DFT results

LAK on r²SCAN geometries run on heavily doped InP (F-43m) with 1.56% substitution of In by Be ([Be] = 3.1×10²⁰ cm⁻³), ordered doping with neutral centers, lattice parameters constrained to undoped r2SCAN+rVV10 values, excluding spin-orbit coupling (remark: the same calculation in HSE06 missed its lab check) finished: calculated bandgap shift upon doping, measured between the host-like band edges = -0.005 eV
r2SCAN run on c-Ge (Fd-3m) at a substitutional N doping level of 3.4×10²⁰ cm⁻³ (atomic fraction 0.781%), neutral dopants in a periodic supercell, undoped r2SCAN lattice parameters, without SOC, CBM taken at L (remark: not checked against measurements; the band edge that is followed isn't the host's outermost in this method) finished: calculated bandgap shift upon doping, measured between the host-like band edges = 0.028 eV
TASK on r²SCAN geometries run on SnO2 (P42/mnm) with Mo on 3.12% of the Sn sites (8.6×10²⁰ cm⁻³), periodic array of neutral dopants, at the undoped r2SCAN lattice, no spin-orbit coupling (remark: the same calculation in HSE06 missed its lab check; other states lie between the host-like edges) finished: calculated bandgap shift upon doping, measured between the host-like band edges = 0.104 eV
LAK on r²SCAN geometries run on Si3Ge (P-4m2) with a substitutional Ga concentration of 2.5×10²⁰/cm³ (2.08% of Ge lattice sites), ordered alloy, periodically repeated neutral dopants, lattice constants fixed at the undoped r2SCAN values, no SOC (remark: the same calculation in HSE06 missed its lab check) finished: calculated bandgap shift upon doping, measured between the host-like band edges = -0.039 eV
TASK on r²SCAN geometries run on heavily doped SiGe (F-43m) with 0.926% substitution of Ge by P ([P] = 2.2×10²⁰ cm⁻³), ordered alloy, periodically repeated neutral dopants, lattice constants fixed at the undoped r2SCAN values, no SOC (remark: the same calculation in HSE06 missed its lab check) finished: calculated bandgap shift upon doping, measured between the host-like band edges = -0.017 eV
LAK on r²SCAN geometries run on F-43m 3C-SiC with 1.56% Al occupancy of the Si site (7.6×10²⁰ cm⁻³), periodically repeated neutral dopants, lattice constants fixed at the undoped r2SCAN values, no SOC (remark: the same calculation in HSE06 missed its lab check) finished: calculated bandgap shift upon doping, measured between the host-like band edges = -0.035 eV
r2SCAN run on c-Ge (Fd-3m) at a substitutional Pb doping level of 6.8×10²⁰ cm⁻³ (atomic fraction 1.56%), neutral dopants in a periodic supercell, undoped r2SCAN lattice parameters, without SOC, CBM taken at L (remark: the same calculation in HSE06 missed its lab check; other states lie between the host-like edges; the band edge that is followed isn't the host's outermost in this method) finished: calculated bandgap shift upon doping, measured between the host-like band edges = -0.037 eV
TASK on r²SCAN geometries run on Si3Ge (space group P-4m2) with 12.5% of the Ge atoms replaced by B (1.5×10²¹ cm⁻³), ordered alloy, periodically repeated neutral dopants, lattice constants fixed at the undoped r2SCAN values, no SOC (remark: the same calculation in HSE06 missed its lab check) finished: calculated bandgap shift upon doping, measured between the host-like band edges = 0.006 eV
TASK on r²SCAN geometries run on 3C-SiC (F-43m) containing 1.8×10²¹ cm⁻³ of substitutional P_C (3.7% of the C sublattice), periodically repeated neutral dopants, lattice constants fixed at the undoped r2SCAN values, no SOC (remark: the same calculation in HSE06 missed its lab check) finished: calculated bandgap shift upon doping, measured between the host-like band edges = -0.186 eV
LAK on r²SCAN geometries run on Fd-3m diamond containing 1.4×10²¹ cm⁻³ of substitutional N (0.781% of all C sites), neutral impurities periodically arranged on sites of 3m symmetry, undoped crystal's r2SCAN cell dimensions, no spin-orbit interaction (remark: not checked against measurements; other states lie between the host-like edges) finished: calculated bandgap shift upon doping, measured between the host-like band edges = -0.060 eV
HSE06 on r²SCAN geometries run on InGaZnO4 (R3m) with Hf on 25% of the In sites (3.1×10²¹ cm⁻³), crystal with Ga and Zn in separate layers, periodic array of neutral dopants, at the undoped r2SCAN lattice, no spin-orbit coupling (remark: this method missed its lab check) finished: calculated bandgap shift upon doping, measured between the host-like band edges = -0.167 eV
r2SCAN run on selenium-doped SnO2 (space group P42/mnm) with 2.08% of the oxygen substituted (1.1×10²¹ dopant atoms/cm³), periodic array of neutral dopants, at the undoped r2SCAN lattice, site symmetry m, no spin-orbit coupling (remark: the same calculation in HSE06 missed its lab check; another form is close in energy, and other methods may prefer it; other states lie between the host-like edges) finished: calculated bandgap shift upon doping, measured between the host-like band edges = 0.210 eV
LAK on r²SCAN geometries run on In2O3 (Ia-3) with Cl on 4.17% of the O sites (1.9×10²¹ cm⁻³), periodic array of neutral dopants, at the undoped r2SCAN lattice, no spin-orbit coupling (remark: the same calculation in HSE06 missed its lab check) finished: calculated bandgap shift upon doping, measured between the host-like band edges = 0.068 eV
HSE06 on r²SCAN geometries run on heavily doped β-Ga2O3 (C2/m) in which Hf occupies 2.5% of the Ga positions (N_Hf = 9.5×10²⁰ cm⁻³), periodic supercell, dopant charge state q = 0, site next to 6 O, undoped r2SCAN cell parameters, SOC not included (remark: this method missed its lab check) finished: calculated bandgap shift upon doping, measured between the host-like band edges = -0.031 eV
TASK on r²SCAN geometries run on Sr-substituted ZnO (P63mc, Zn-site dopant fraction 6.25%, dopant concentration 2.6×10²¹ cm⁻³), periodically repeated neutral dopants, lattice constants fixed at the undoped r2SCAN values, no SOC (remark: the same calculation in HSE06 missed its lab check) finished: calculated bandgap shift upon doping, measured between the host-like band edges = 0.100 eV
LAK on r²SCAN geometries run on heavily doped InAs (F-43m) with 3.12% substitution of As by S ([S] = 5.6×10²⁰ cm⁻³), ordered doping with neutral centers, lattice parameters constrained to undoped r2SCAN+rVV10 values, excluding spin-orbit coupling (remark: the same calculation in HSE06 missed its lab check) finished: calculated bandgap shift upon doping, measured between the host-like band edges = -0.041 eV
HSE06 on r²SCAN geometries run on heavily doped GaAs (F-43m) with 3.12% substitution of Ga by Cd ([Cd] = 6.9×10²⁰ cm⁻³), periodically repeated neutral dopants, lattice constants fixed at the undoped r2SCAN values, no SOC (remark: this method missed its lab check) finished: calculated bandgap shift upon doping, measured between the host-like band edges = -0.071 eV
HSE06 on r²SCAN geometries run on In2O3 (Ia-3) with Hf on 6.25% of the In sites (1.9×10²¹ cm⁻³), periodic array of neutral dopants, site beside 6 O, at the undoped r2SCAN lattice, site symmetry 2, no spin-orbit coupling (remark: this method missed its lab check; another form is close in energy, and other methods may prefer it) finished: calculated bandgap shift upon doping, measured between the host-like band edges = 0.012 eV
TASK on r²SCAN geometries run on heavily doped β-Ga2O3 (C2/m) in which Mo occupies 2.5% of the Ga positions (N_Mo = 9.5×10²⁰ cm⁻³), periodic supercell, dopant charge state q = 0, site next to 6 O, undoped r2SCAN cell parameters, SOC not included (remark: not checked against measurements; other states lie between the host-like edges) finished: calculated bandgap shift upon doping, measured between the host-like band edges = 0.097 eV
r2SCAN run on c-Ge (Fd-3m) at a substitutional Sb doping level of 3.4×10²⁰ cm⁻³ (atomic fraction 0.781%), neutral dopants in a periodic supercell, undoped r2SCAN lattice parameters, without SOC, CBM taken at L (remark: the same calculation in HSE06 missed its lab check; the band edge that is followed isn't the host's outermost in this method) finished: calculated bandgap shift upon doping, measured between the host-like band edges = -0.003 eV
LAK on r²SCAN geometries run on Si3Ge (P-4m2) with a substitutional B concentration of 2.5×10²⁰/cm³ (2.08% of Ge lattice sites), ordered alloy, periodically repeated neutral dopants, lattice constants fixed at the undoped r2SCAN values, no SOC (remark: the same calculation in HSE06 missed its lab check) finished: calculated bandgap shift upon doping, measured between the host-like band edges = -0.002 eV
HSE06 on r²SCAN geometries run on c-Si (Fd-3m) at a substitutional Pb doping level of 7.7×10²⁰ cm⁻³ (atomic fraction 1.56%), periodically repeated neutral dopants, lattice constants fixed at the undoped r2SCAN values, no SOC (remark: this method missed its lab check) finished: calculated bandgap shift upon doping, measured between the host-like band edges = -0.079 eV
HSE06 on r²SCAN geometries run on Sn-doped In2O3 (Ia-3, 9.5×10²⁰ cm⁻³, 3.12% of In sites substituted), uncharged dopants in a regular array, each next to 6 oxygen atoms, r2SCAN lattice as before doping, point symmetry -3 at the dopant, SOC ignored (remark: this method missed its lab check; another form is close in energy, and other methods may prefer it) finished: calculated bandgap shift upon doping, measured between the host-like band edges = -0.142 eV
r2SCAN run on InAs (F-43m) with Se on 3.12% of the As sites (5.6×10²⁰ cm⁻³), periodic array of neutral dopants, at the undoped r2SCAN+rVV10 lattice, no spin-orbit coupling (remark: the same calculation in HSE06 missed its lab check) finished: calculated bandgap shift upon doping, measured between the host-like band edges = -0.009 eV